crystal; symmetry; system; method; remark; result
one K atom on free-standing graphene with a six-atom hole (one ring) whose 6 rim atoms each carry one H; -; -; HSE06+rVV10 on r2SCAN+rVV10 geometries; the same calculation in r2SCAN+rVV10 missed its lab check; "−ΔE_ads at the most stable site, relative to the free atom 1.23 eV; ETS (through-sheet penetration, free atom = 0) 0.80 eV; energy at the global minimum site vs. adatom on the pristine sheet 0.10 eV; saddle-point energy for permeation through the sheet, relative to an adatom on the pristine sheet 2.14 eV"
Ta2N; P-3m1; randomly placed C atoms on N sites, 12.1 per 100 lattice sites, or 36% of the N sites; PBEsol; -; "shortest C–C distance 3.08 angstrom; shortest C–N distance 3.08 angstrom; shortest C–Ta distance 2.16 angstrom; shortest N–N distance 3.08 angstrom; shortest N–Ta distance 2.15 angstrom; shortest Ta–Ta distance 2.96 angstrom"